Compound & Space group & Theory & Remark & Volume [Å³/atom] \\
\hline
Al$_{5}$Co$_{6}$Si & Cmmm & r2SCAN & doubtful & 11.1 \\
Co$_{2}$NbTa & P2$_{1}$/m & r2SCAN & - & 14.1 \\